First-principles data

* (0001) α-quartz SiO₂ surface, 12.7 Å film: PBEsol+D3(BJ) computed band gap 3.90 eV [lab value: bulk SiO2 (hexagonal, P3121): band gap = 8.9 eV (direct)]
* (001) FeB surface (#62), 7.9 Å film: LDA spin polarisation near the Fermi level -53.70 %, largest spin moment on one atom 1.625 μB
* CuI (#156), freestanding sheet, 2 layers: PBE+D3(BJ)+SOC ionization potential 4.38 eV [lab value: CuI (F-43m): ionisation energy = 6 eV (photoemission threshold)]
* (101) TiNiSi₄ surface (#123), 6.3 Å film: r²SCAN density of states within about 0.2 eV of the Fermi level 0.345 states/eV per atom
* TiSSe (#156), freestanding sheet, 2 layers: MS2 density of states within about 0.2 eV of the Fermi level 0.186 states/eV per atom
* Pb₂GeS₄ (#14), neutral Pb vacancy defect (5-fold site), 28-atom cell: PBEsol mean outward shift of the defect site's first shell of neighbours 0.063 Å, largest shift of a host atom 0.229 Å
* ordered Ge₁.₅Si₁.₅N₄ (#146): vdW-DF-cx computed widest gap near the Fermi level 2.974 eV, computed gap between filled and empty levels 2.974 eV
* Ta8C5 (R-3m): PBEsol volume 12.9 Å³/atom